Simulation summary

When Ga1 S1 Sb3 Te5 (space group #160) (pressurized to 1 GPa) is calculated with HSE, the density of states N(E) averaged over approximately E$_F$ ± 0.2 eV is 0.067 states/eV per atom.
When Co3 Mn4 Ni1 (space group #123) is calculated with GGA-PBEsol, the density of states N(E) averaged over approximately E$_F$ ± 0.2 eV is 0.866 states/eV per atom, the spin polarisation in the vicinity of the Fermi level is 59.97 %, the Hill-averaged shear modulus G$_H$ is 103.8 GPa, the Hill-averaged Young's modulus is 266.3 GPa, the C$_{11}$ is 304.4 GPa and the C$_{12}$ is 166.4 GPa.
We ran GW (G0W0@PBE) on Nb1 Ta1 (space group #227) and found that its density of states N(E) averaged over approximately E$_F$ ± 0.2 eV is 1.424 states/eV per atom and its mean Fermi velocity ⟨v$_F$⟩ is 5.454 10⁵ m/s.
When C2 In2 Mn3 V1 (space group #156) is calculated with LDA, the density of states N(E) averaged over approximately E$_F$ ± 0.2 eV is 0.794 states/eV per atom, the spin polarisation in the vicinity of the Fermi level is -8.27 % and the largest on-site spin moment is 2.199 μB.
When TiRhPtAl (space group I-4m2) (on the lattice of TiCoPtAl) is calculated with r²SCAN-L (remark: doubtful: the average over energy may be far from the value at the Fermi level itself, and can even change the other way), the density of states N(E) averaged over approximately E$_F$ ± 0.2 eV is 0.403 states/eV per atom.
We ran HSE on Pt3 W2 (space group #139) and found that its density of states N(E) averaged over approximately E$_F$ ± 0.2 eV is 0.577 states/eV per atom.
When Ba4 Cu1 Zn1 (space group #123) is calculated with rVV10, the density of states N(E) averaged over approximately E$_F$ ± 0.2 eV is 1.182 states/eV per atom.
We ran v2-sregTM on Hf2 N4 V1 Zr1 (space group #99) (in the Hf$_2$ZrTiN$_4$ lattice) and found that its density of states N(E) averaged over approximately E$_F$ ± 0.2 eV is 0.396 states/eV per atom, its spin polarisation in the vicinity of the Fermi level is 30.50 % and its largest on-site spin moment is 1.767 μB.
We ran rVV10 on SbSeH (space group P-1) and found that its density of states N(E) averaged over approximately E$_F$ ± 0.2 eV is 0.296 states/eV per atom.
When Mo1 W3 (space group #71) (+2% equibiaxial strain in (010), other strain components zero) is calculated with r²SCAN+SOC, the density of states N(E) averaged over approximately E$_F$ ± 0.2 eV is 0.423 states/eV per atom, the mean Fermi velocity ⟨v$_F$⟩ is 6.979 10⁵ m/s, the E(ε) − E(0) is 26.83 meV/atom and the ⟨σ$_∥$⟩ (tension positive) is 12.86 GPa.
When Mn3 Mo2 Si1 (space group #166) (in the Nb$_2$Mn$_3$Si lattice) is calculated with GGA-PBEsol, the density of states N(E) averaged over approximately E$_F$ ± 0.2 eV is 1.097 states/eV per atom, the spin polarisation in the vicinity of the Fermi level is 35.30 % and the largest on-site spin moment is 1.363 μB.
When LuCu4In (space group F-43m) (+3.6% biaxial strain in the (001) plane, other dimensions held) is calculated with OFR2, the density of states N(E) averaged over approximately E$_F$ ± 0.2 eV is 0.124 states/eV per atom, the E(ε) − E(0) is 30.05 meV/atom and the ⟨σ$_∥$⟩ (tension positive) is 8.495 GPa.
When Ba1 Ge2 Sn3 (space group #191) is calculated with r²SCAN+SOC, the density of states N(E) averaged over approximately E$_F$ ± 0.2 eV is 0.436 states/eV per atom.
When Ag1 Al2 Co4 Cu1 (space group #65) (+4.5% equibiaxial strain in (001)) is calculated with optB88-vdW, the density of states N(E) averaged over approximately E$_F$ ± 0.2 eV is 1.239 states/eV per atom, the spin polarisation in the vicinity of the Fermi level is -72.40 %, the largest on-site spin moment is 1.127 μB, the E(ε) − E(0) is 26.80 meV/atom and the ⟨σ$_∥$⟩ (tension positive) is 7.538 GPa.
We ran GGA-PBEsol on Bi1 Nb1 Zr1 (space group #139) and found that its density of states N(E) averaged over approximately E$_F$ ± 0.2 eV is 0.582 states/eV per atom, its Hill-averaged shear modulus G$_H$ is 25.42 GPa, its Hill-averaged Young's modulus is 71.14 GPa, its C$_{11}$ is 124.9 GPa, its C$_{12}$ is 119.5 GPa and its C$_{13}$ is 87.14 GPa.
We ran r²SCAN-L on Pd1 Pt1 Ti1 Zn1 (space group #119) and found that its density of states N(E) averaged over approximately E$_F$ ± 0.2 eV is 0.611 states/eV per atom and its mean Fermi velocity ⟨v$_F$⟩ is 1.676 10⁵ m/s.
We ran rSCAN on CaLaAuGa (space group F-43m) and found that its density of states N(E) averaged over approximately E$_F$ ± 0.2 eV is 0.593 states/eV per atom and its mean Fermi velocity ⟨v$_F$⟩ is 5.174 10⁵ m/s.
We ran MS2 on dinickel silicide (space group #189) and found that its density of states N(E) averaged over approximately E$_F$ ± 0.2 eV is 0.374 states/eV per atom.
When Y2Ir2Cd (space group Immm) is calculated with LAK, the density of states N(E) averaged over approximately E$_F$ ± 0.2 eV is 0.543 states/eV per atom.
When PbMgBiH (space group P4/nmm) (on the lattice of BaMgBiH) is calculated with LDA, the density of states N(E) averaged over approximately E$_F$ ± 0.2 eV is 0.155 states/eV per atom.
When Cd3 Ga1 Pt4 (space group #139) is calculated with HSE12, the density of states N(E) averaged over approximately E$_F$ ± 0.2 eV is 0.183 states/eV per atom.
When Fe7 Mn1 (space group #225) (in the MnNi$_7$ lattice) is calculated with r²SCAN+rVV10, the density of states N(E) averaged over approximately E$_F$ ± 0.2 eV is 0.744 states/eV per atom, the spin polarisation in the vicinity of the Fermi level is -61.40 % and the largest on-site spin moment is 3.163 μB.
We ran BEEF-vdW on C3 Si2 W1 (space group #44) (ε_[001] = -0.75%, uniaxial) and found that its density of states N(E) averaged over approximately E$_F$ ± 0.2 eV is 0.444 states/eV per atom, its E(ε) − E(0) is 0.469 meV/atom and its uniaxial stress (tension positive) is -1.709 GPa.
When Au1 Cu1 Mg2 (space group #123) (in the Mg$_2$AuAg lattice) is calculated with mBEEF, the density of states N(E) averaged over approximately E$_F$ ± 0.2 eV is 0.287 states/eV per atom and the mean Fermi velocity ⟨v$_F$⟩ is 11.59 10⁵ m/s.